Ag32Cu15Ge2O4(PO4)15 in P1 | r²SCAN, without spin-orbit coupling, averaged at 300 K, over all directions | mean hole effective mass m_h* 18.96 m₀
indium gallium nitride (In3GaN4) in I-42m | a calculation of effective masses (r²SCAN on HSE06+D3's structure, without spin-orbit coupling) | mean hole effective mass m_h* 0.94 m₀ | effective hole mass m_h* along the direction of smallest mass 0.89 m₀ | effective hole mass m_h* along the direction of largest mass 0.97 m₀ | valence-band DOS effective mass 2.05 m₀ | energy separation to the next band at the valence band maximum 0.00 eV | minimum VB1–VB2 splitting over states near the VBM 0.00 eV
magnesium zinc oxide (Mg2ZnO3) in Immm | r²SCAN, averaged at 300 K, over all directions | mean hole effective mass m_h* 2.06 m₀
indium molybdenum oxide (In2Mo3O12) in R-3c | r²SCAN+rVV10, averaged at 300 K | mean hole effective mass m_h* 8.39 m₀
barium tin oxide (Ba4Sn3O10) in I4/mmm | a calculation of effective masses (r²SCAN on HSE06's structure, without spin-orbit coupling) | mean hole effective mass m_h* 4.22 m₀ | effective hole mass m_h* along the direction of smallest mass 3.99 m₀ | effective hole mass m_h* along the direction of largest mass 4.35 m₀ | valence-band DOS effective mass 8.27 m₀ | energy separation to the next band at the valence band maximum 0.04 eV | minimum VB1–VB2 splitting over states near the VBM 0.00 eV
LiCuMgSiS4 in P2_1 | r²SCAN, averaged at 300 K, over all directions | mean hole effective mass m_h* 3.36 m₀
PrBr2Cl in P2_1/m | r²SCAN+rVV10, averaged at 300 K | mean hole effective mass m_h* 2.30 m₀
silver magnesium tin chloride (Ag2MgSn2Cl8) in Pnn2 | r²SCAN+rVV10, without spin-orbit coupling, averaged at 300 K, over all directions | mean hole effective mass m_h* 0.84 m₀
thortveitite-type In2Si2O7 | r²SCAN+rVV10, averaged at 300 K | mean hole effective mass m_h* 5.39 m₀
Ca3MoO6 in R-3 | r²SCAN+rVV10, without spin-orbit coupling, averaged at 300 K, over all directions | mean hole effective mass m_h* 5.15 m₀
cristobalite-type BAsO4 in I-4 | r²SCAN+rVV10, averaged at 300 K | mean hole effective mass m_h* 3.04 m₀
Sr3C4Te in C2/m | r²SCAN, averaged at 300 K, over all directions | mean hole effective mass m_h* 0.78 m₀
AgGa6Br6Cl5 in P1 | r²SCAN, without spin-orbit coupling, averaged at 300 K, over all directions | mean hole effective mass m_h* 1.09 m₀
calcium oxide (CaO) in P6_3/mmc | r²SCAN, averaged at 300 K, over all directions | mean hole effective mass m_h* 1.64 m₀
barium lead molybdenum oxide (Ba2PbMoO6) in P2_1/c | r²SCAN+rVV10, without spin-orbit coupling, averaged at 300 K, over all directions | mean hole effective mass m_h* 0.44 m₀
Sr2Ni2ScO4Cl2F in Cmcm | r²SCAN+rVV10, without spin-orbit coupling, averaged at 300 K, over all directions | mean hole effective mass m_h* 2.80 m₀
RbKNa2Bi2Si2O7(CO3)2 in P-1 | r²SCAN+rVV10, without spin-orbit coupling, averaged at 300 K, over all directions | mean hole effective mass m_h* 2.46 m₀
Ga(OH)2F in P21/c | r²SCAN, averaged at 300 K, over all directions | mean hole effective mass m_h* 11.42 m₀
α-PbO2-type GeO2 in Pbcn | r²SCAN+rVV10, averaged at 300 K | mean hole effective mass m_h* 2.25 m₀
AgAl3AsPS2 in Pmc2_1 | r²SCAN, without spin-orbit coupling, averaged at 300 K, over all directions | mean hole effective mass m_h* 0.82 m₀
SiC in Cmc2_1 | r²SCAN, averaged at 300 K, over all directions | mean hole effective mass m_h* 0.77 m₀ [measured: SiC (6H, P63mc): hole mass = 1 m_e (p-type, Hall measurements)]
magnesium zinc sulfide (Mg15ZnS16) in I-43m | r²SCAN, averaged at 300 K, over all directions | mean hole effective mass m_h* 1.67 m₀
LiMgZnAlS4 in Pc | r²SCAN, averaged at 300 K, over all directions | mean hole effective mass m_h* 1.80 m₀
ScSbO4 in P2_1/c | r²SCAN+rVV10, averaged at 300 K | mean hole effective mass m_h* 1.92 m₀
lithium magnesium telluride (Li6MgTe4) in Fd-3m | r²SCAN+rVV10, without spin-orbit coupling, averaged at 300 K, over all directions | mean hole effective mass m_h* 0.92 m₀
CsTbTeCl2 in P4/mbm | r²SCAN+rVV10, without spin-orbit coupling, averaged at 300 K, over all directions | mean hole effective mass m_h* 0.71 m₀
calcium magnesium nickel oxide (CaMg7Ni2O10) in C2/m | r²SCAN, without spin-orbit coupling, averaged at 300 K, over all directions | mean hole effective mass m_h* 19.49 m₀
sodium dysprosium oxide (NaDyO2) in C2/c | r²SCAN+rVV10, without spin-orbit coupling, averaged at 300 K, over all directions | mean hole effective mass m_h* 3.71 m₀
NaH in Fm-3m | r²SCAN+rVV10, without spin-orbit coupling, averaged at 300 K, over all directions | mean hole effective mass m_h* 1.56 m₀
NaBiTiO4 in Pca21 | r²SCAN+rVV10, without spin-orbit coupling, averaged at 300 K, over all directions | mean hole effective mass m_h* 2.04 m₀
bismuth gallium oxide (BiGaO3) in Cmc2_1 | r²SCAN, averaged at 300 K, over all directions | mean hole effective mass m_h* 2.98 m₀
mercury beryllium sulfide (HgBeS2) in I-42d | r²SCAN, averaged at 300 K, over all directions | mean hole effective mass m_h* 0.90 m₀